First-principles data

Calculations on the reaction H(surface) + 1/2 F2(g) → F(surface) + 1/2 H2(g) on diamond(100)-(2×1), with one H on each dimer atom, after replacing 11.9 H per nm² by F (periodic surface cell, 1.01 nm² in area) with r2SCAN+rVV10 (remark: this method missed its lab check on metals) yield a mean ΔE_rxn from zero up to this coverage of -1.92 eV.
With r2SCAN+rVV10, we obtain for the reaction HCl(g) → HCl(surface, split or whole) on hydroxylated bixbyite Y2O3(111), with 3.1 bridging OH per nm², after adsorbing 3.1 HCl per nm² (1.94 nm² cell) (remark: not checked against measurements; a rebuilt layer, which a real surface needn't reach) a mean ΔE_rxn from zero up to this coverage of -2.47 eV and a coverage-averaged reaction energy, 2.1 nm⁻² → this coverage of -2.15 eV.
With rev-vdW-DF2//r2SCAN+rVV10, we obtain for the reaction H(g) → H(surface) on initially bare β-Si₃N₄(101̄0) surface at an adsorbed H coverage of 4.5 nm⁻² (periodic surface cell, 1.32 nm² in area) (remark: not checked against measurements; a rebuilt layer, which a real surface needn't reach) a mean ΔE_rxn from zero up to this coverage of -4.01 eV.
Calculations on the reaction 1/2 F2(g) → F(surface) on initially bare GaAs(110), after adsorbing 8.9 F per nm² (1.35 nm² cell) with HSE06//r2SCAN+rVV10 (remark: r2SCAN+rVV10 missed its lab check on metals; a rebuilt layer, which a real surface needn't reach) yield a mean ΔE_rxn from zero up to this coverage of -3.36 eV and a coverage-averaged reaction energy, 5.9 nm⁻² → this coverage of -3.18 eV.
With RPBE//r2SCAN+rVV10, we obtain for the reaction HF(g) → F(surface) + 1/2 H2(g) on Cu(100) surface carrying 11.8 adsorbed fluorine atoms per nm², with no termination before adsorption (periodic surface cell, 1.01 nm² in area) (remark: r2SCAN+rVV10 missed its lab check; a rebuilt layer, which a real surface needn't reach) a mean ΔE_rxn from zero up to this coverage of 0.31 eV.
Calculations on the reaction 1/2 F2(g) → F(surface) on initially bare cubic TaN(100), after adsorbing 10.4 F per nm² (0.77 nm² cell) with r2SCAN+rVV10 (remark: not checked against measurements; r2SCAN+rVV10's magnetism here may be an artefact; the starting surface has a lower form) yield a mean ΔE_rxn from zero up to this coverage of -4.71 eV and a coverage-averaged reaction energy, 7.8 nm⁻² → this coverage of -4.52 eV.
Calculations on the reaction Br(g) → Br(surface) on Pd(111) surface carrying 15.3 adsorbed bromine atoms per nm², with no termination before adsorption (periodic surface cell, 0.79 nm² in area) with rev-vdW-DF2//r2SCAN+rVV10 (remark: r2SCAN+rVV10 missed its lab check; a rebuilt layer, which a real surface needn't reach; its electronic state is in doubt; r2SCAN+rVV10's magnetism here may be an artefact) yield a mean ΔE_rxn from zero up to this coverage of -2.22 eV.
Calculations on the reaction HBr(g) → Br(surface) + 1/2 H2(g) on Nb(110) surface carrying 6.5 adsorbed bromine atoms per nm², with no termination before adsorption (periodic surface cell, 0.92 nm² in area) with r2SCAN+rVV10 (remark: this method missed its lab check) yield a mean ΔE_rxn from zero up to this coverage of -2.86 eV.